Tl4SF2 (#63) / r²SCAN+rVV10 / Tl–F nearest-neighbor distance 2.48 angstrom / Tl–S nearest-neighbor distance 2.86 angstrom